Simulation summary

1. Sr4MnN4 (P-1): r2SCAN meta-GGA effective mass of electrons 1.70 m0
2. InGaTeSe (P3m1): r2SCAN+rVV10 effective mass of electrons 0.17 m0
3. orthorhombic Li1 S5 Sn2 U1 (Cmc21): r2SCAN+rVV10 effective mass of electrons 13.00 m0
4. MgTe (Fm-3m): r2SCAN+rVV10 effective mass of electrons 0.24 m0
5. cubic Co1 Ru1 Sn1 Ta1 (F-43m): r2SCAN meta-GGA effective mass of electrons 0.41 m0
6. monoclinic Ba2 Ge1 O2 S2 (P21/m): r2SCAN meta-GGA effective mass of electrons 0.63 m0
7. rhombohedral Ge1 Nb3 O24 P6 (R3): r2SCAN meta-GGA effective mass of electrons 3.30 m0
8. tetragonal Bi1 O4 Pa1 (I41/amd): r2SCAN meta-GGA effective mass of electrons 4.20 m0
9. Rb2CaPu3O12 (C2): r2SCAN meta-GGA effective mass of electrons 15.00 m0
10. monoclinic Ac2 K2 Pa1 Te6 (C2/m): r2SCAN+rVV10 effective mass of electrons 4.40 m0
11. Mn2TeS6 (C2/m): r2SCAN+rVV10 effective mass of electrons 0.96 m0
12. triclinic Ca1 Fe1 La1 O6 W1 (P1): r2SCAN+U effective mass of electrons 3.90 m0